crystal, case, functional, remark, size of the quadrupole coupling C_Q of ²H (mean over the 4 sites where it's bonded to 1 In and 1 Ga) [MHz]
amorphous InGaZnO4 (cooled at 270 K/ps), H on metal at an O vacancy holding one H (charge -1; with two electrons trapped on metals), HSE06 on r²SCAN geometries, "such values missed their lab check, which had only other elements; a learned potential made the glass; most sites may ionize in a larger cell; some sites aren't minima in HSE06; most sites include a lasting rearrangement of the glass; most sites are probably less stable than at charge +1", 0.074